{"formula": "non-crystalline Ga-Zn oxide of metal composition Ga:Zn = 2:1", "case": "Ga atom (bonded to 4 O; 3.51 Å from the defect) at an O vacancy with two H 3.4 and 5.8 Å away (charge +2; as one H on metal and a hydroxyl; the missing O was bonded to 2 Ga and 1 Zn; the metals nearest to the vacant site are Ga at 1.7 Å, Ga at 2.0 Å, Zn at 2.2 Å, Ga at 3.3 Å and Zn at 3.4 Å)", "xc": "HSE06 on r2SCAN geometries", "remark": "such values missed their lab check; a learned potential made the glass; includes a lasting rearrangement of the glass", "⁷¹Ga C_Q [MHz]": -22.9}
{"formula": "non-crystalline Ga-Zn oxide of metal composition Ga:Zn = 1:2", "case": "Ga atom (bonded to 4 O at 1.86 to 1.92 Å), defect-free, quenched sample 4", "xc": "LAK on r2SCAN geometries", "remark": "such values missed their lab check; a learned potential made the glass", "⁷¹Ga C_Q [MHz]": 23.0}
{"formula": "non-crystalline Ga-Zn oxide of metal composition Ga:Zn = 1:1", "case": "Ga atom (bonded to 4 O at 1.81 to 1.93 Å), defect-free, quenched sample 7", "xc": "LAK on r2SCAN geometries", "remark": "such values missed their lab check; a learned potential made the glass", "⁷¹Ga C_Q [MHz]": 17.4}
{"formula": "non-crystalline In-Ga oxide of metal composition In:Ga = 1:1", "case": "Ga atom (bonded to 4 O; to 5 O without the defect; 2.39 Å from the defect) at an O vacancy holding one H (charge +1; as H on metal; the missing O was bonded to 2 In and 2 Ga; nearest metals Ga at 2.1 Å, In at 2.2 Å, Ga at 2.4 Å, In at 2.9 Å and In at 3.4 Å)", "xc": "LAK on r2SCAN geometries", "remark": "such values missed their lab check; a learned potential made the glass; the structure isn't a minimum in HSE06", "⁷¹Ga C_Q [MHz]": 13.4}
{"formula": "amorphous In-Ga oxide (In:Ga = 2:1)", "case": "Ga atom (bonded to 5 O; to 4 O without the defect; 3.54 Å from the defect) at an O vacancy with one H 2.6 Å away (charge -1; as H on metal; the missing O was bonded to 3 In and 1 Ga; the metals nearest to the vacant site are In at 1.7 Å, Ga at 2.2 Å, In at 2.2 Å, Ga at 2.5 Å and Ga at 3.5 Å)", "xc": "LAK on r2SCAN geometries", "remark": "such values missed their lab check; a learned potential made the glass; metals trap two of the electrons, and in HSE06 such forms are almost never as stable as charge +1", "⁷¹Ga C_Q [MHz]": -17.6}
{"formula": "non-crystalline Ga-Zn oxide of metal composition Ga:Zn = 5:1", "case": "Ga atom (bonded to 4 O; 3.82 Å from the defect) at an O vacancy (charge +2; the missing O was bonded to 2 Ga and 1 Zn; nearest metals Ga at 2.0 Å, Ga at 2.1 Å, Zn at 2.5 Å, Ga at 3.6 Å and Zn at 3.7 Å)", "xc": "LAK on r2SCAN geometries", "remark": "such values missed their lab check; a learned potential made the glass", "⁷¹Ga C_Q [MHz]": -28.9}
{"formula": "non-crystalline In-Ga oxide of metal composition In:Ga = 1:5", "case": "Ga atom (bonded to 5 O; 3.41 Å from the defect) at an O vacancy with one H 3.2 Å away (charge -1; as H on metal; the missing O was bonded to 3 Ga; the metals nearest to the vacant site are Ga at 1.6 Å, In at 1.8 Å, Ga at 2.1 Å, Ga at 3.1 Å and Ga at 3.4 Å)", "xc": "HSE06 on r2SCAN geometries", "remark": "such values missed their lab check; a learned potential made the glass; metals trap two of the electrons, and in HSE06 such forms are almost never as stable as charge +1", "⁷¹Ga C_Q [MHz]": 12.8}
{"formula": "In-Ga-Zn oxide (amorphous, 1:3:2 metal atomic ratio)", "case": "Ga atom (bonded to 5 O; to 4 O without the defect; 3.17 Å from the defect) at an O vacancy (charge +2; the missing O was bonded to 2 Ga and 1 Zn; nearest metals Ga at 1.9 Å, Zn at 2.1 Å, Ga at 2.6 Å, Ga at 3.2 Å and Zn at 3.3 Å)", "xc": "LAK on r2SCAN geometries", "remark": "such values missed their lab check; a learned potential made the glass", "⁷¹Ga C_Q [MHz]": -27.9}
{"formula": "amorphous InGaZnO4 (a-InGaZnO4)", "case": "Ga atom (bonded to 4 O; 3.92 Å from the defect) at an O vacancy with one H 4.0 Å away (charge -1; as H on metal; the missing O was bonded to 1 In, 1 Ga and 1 Zn; the metals nearest to the vacant site are Ga at 1.4 Å, In at 1.7 Å, Zn at 2.2 Å, Zn at 3.3 Å and In at 3.5 Å)", "xc": "LAK on r2SCAN geometries", "remark": "such values missed their lab check; a learned potential made the glass; metals trap two of the electrons, and in HSE06 such forms are almost never as stable as charge +1", "⁷¹Ga C_Q [MHz]": 22.0}
{"formula": "In-Ga-Zn oxide (amorphous, 2:3:1 metal atomic ratio)", "case": "Ga atom (with a share of the trapped electrons; neighbours O at 1.84, 1.88 and 1.88 Å; nearest metal In at 2.51 Å; 3.6 Å from the defect) at interstitial H (charge -1; as a hydroxyl; nearest metals Zn at 2.3 Å, Zn at 2.4 Å, In at 2.6 Å, Ga at 2.6 Å and Ga at 2.7 Å)", "xc": "LAK on r2SCAN geometries", "remark": "such values missed their lab check; a learned potential made the glass; metals trap two of the electrons, and in HSE06 such forms are almost never as stable as charge +1; includes a lasting rearrangement of the glass", "⁷¹Ga C_Q [MHz]": -11.4, "quadrupolar asymmetry parameter η_Q": 0.22}
{"formula": "non-crystalline In-Ga oxide of metal composition In:Ga = 1:2", "case": "Ga atom (bonded to 6 O at 1.95 to 2.05 Å), defect-free, quenched sample 4", "xc": "LAK on r2SCAN geometries", "remark": "such values missed their lab check; a learned potential made the glass", "⁷¹Ga C_Q [MHz]": 10.1}
{"formula": "non-crystalline Ga-Zn oxide of metal composition Ga:Zn = 1:5", "case": "Ga atom (bonded to 4 O; 3.57 Å from the defect) at an O vacancy (charge +2; the missing O was bonded to 4 Zn; nearest metals Zn at 2.0 Å, Zn at 2.2 Å, Zn at 2.6 Å, Zn at 2.9 Å and Zn at 3.3 Å)", "xc": "r2SCAN", "remark": "such values missed their lab check; a learned potential made the glass", "⁷¹Ga C_Q [MHz]": 15.1, "quadrupolar asymmetry parameter η_Q": 0.75}
{"formula": "In-Ga-Zn oxide (amorphous, 1:2:1 metal atomic ratio)", "case": "Ga atom (bonded to 5 O; 2.51 Å from the defect) at interstitial H (charge +1; as a hydroxyl; nearest metals Zn at 2.4 Å, Ga at 2.5 Å, In at 2.7 Å, Zn at 2.8 Å and Zn at 2.9 Å)", "xc": "HSE06 on r2SCAN geometries", "remark": "such values missed their lab check; a learned potential made the glass", "⁷¹Ga C_Q [MHz]": -13.6}
{"formula": "amorphous Ga2O3 (a-Ga2O3)", "case": "Ga atom (bonded to 5 O; 2.45 Å from the defect) at interstitial H (charge -1; as a hydroxyl; nearest metals Ga at 2.4 Å, Ga at 2.5 Å, Ga at 2.7 Å, Ga at 2.7 Å and Ga at 2.8 Å)", "xc": "r2SCAN", "remark": "such values missed their lab check; a learned potential made the glass; metals trap two of the electrons", "⁷¹Ga C_Q [MHz]": -10.2, "quadrupolar asymmetry parameter η_Q": 0.79}
{"formula": "In-Ga-Zn oxide (amorphous, 4:1:1 metal atomic ratio)", "case": "Ga atom (bonded to 4 O; 2.94 Å from the defect) at interstitial H (charge -1; as H on metal; nearest metals Zn at 1.6 Å, In at 2.4 Å, Ga at 2.9 Å, In at 3.0 Å and In at 3.0 Å)", "xc": "HSE06 on r2SCAN geometries", "remark": "such values missed their lab check; a learned potential made the glass; usually not the lowest form at this charge", "⁷¹Ga C_Q [MHz]": 33.5}
{"formula": "In-Ga-Zn oxide (amorphous, 4:2:3 metal atomic ratio)", "case": "Ga atom (bonded to 4 O; 2.54 Å from the defect) at an O vacancy (charge +2; the missing O was bonded to 2 In, 1 Ga and 1 Zn; nearest metals In at 2.1 Å, Zn at 2.3 Å, Ga at 2.5 Å, In at 2.7 Å and In at 3.4 Å)", "xc": "r2SCAN", "remark": "such values missed their lab check; a learned potential made the glass", "⁷¹Ga C_Q [MHz]": -28.0, "quadrupolar asymmetry parameter η_Q": 0.59}
{"formula": "amorphous In-Ga-Zn oxide (In:Ga:Zn = 1:4:1)", "case": "Ga atom (bonded to 4 O at 1.80 to 1.89 Å), defect-free, quenched sample 6", "xc": "LAK on r2SCAN geometries", "remark": "such values missed their lab check; a learned potential made the glass; the sign means little, as η is near 1", "⁷¹Ga C_Q [MHz]": 11.2}
{"formula": "In-Ga-Zn oxide (amorphous, 2:1:2 metal atomic ratio)", "case": "Ga atom (bonded to 4 O; 3.60 Å from the defect) at an O vacancy with one H 2.3 Å away (charge -1; as H on metal; the missing O was bonded to 2 In and 1 Zn; the metals nearest to the vacant site are In at 1.6 Å, In at 1.8 Å, Zn at 2.3 Å, Zn at 2.8 Å and Zn at 3.3 Å)", "xc": "r2SCAN", "remark": "such values missed their lab check; a learned potential made the glass; metals trap two of the electrons, and in HSE06 such forms are almost never as stable as charge +1", "⁷¹Ga C_Q [MHz]": 30.1, "quadrupolar asymmetry parameter η_Q": 0.19}
{"formula": "amorphous In-Ga-Zn oxide (In:Ga:Zn = 3:2:1)", "case": "Ga atom (bonded to 4 O; 3.34 Å from the defect) at interstitial H (charge -1; as H on metal; nearest metals In at 1.8 Å, In at 1.9 Å, In at 2.7 Å, In at 3.0 Å and Zn at 3.2 Å)", "xc": "r2SCAN", "remark": "such values missed their lab check; a learned potential made the glass; usually not the lowest form at this charge", "⁷¹Ga C_Q [MHz]": 18.3, "quadrupolar asymmetry parameter η_Q": 0.23}
{"formula": "amorphous In-Ga-Zn oxide (In:Ga:Zn = 3:1:1)", "case": "Ga atom (bonded to 4 O at 1.81 to 1.91 Å), defect-free, quenched sample 5", "xc": "r2SCAN with semicore states", "remark": "such values missed their lab check; a learned potential made the glass", "⁷¹Ga C_Q [MHz]": 20.9}